compound & space group & functional & r2SCAN electron-phonon resistivity at room temperature in the lowest-resistivity direction [μΩ·cm] & ρ_max/ρ_min over crystal directions in r2SCAN & phonon contribution to the resistivity at 77 K (Ziman formula, r2SCAN meta-GGA) [μΩ·cm] & r2SCAN relative temperature coefficient of the electron-phonon resistivity, d(ln ρ)/dT, at room temperature [% per K] & τ_Drude (300 K, r2SCAN) [fs] & ħω_p (r²SCAN) [eV] \\
\hline
La3ThAs4 & Pm-3m, cubic & r2SCAN meta-GGA & 27.48 & 1 & 4.54 & 0.36 & 17.9 & 3.16 \\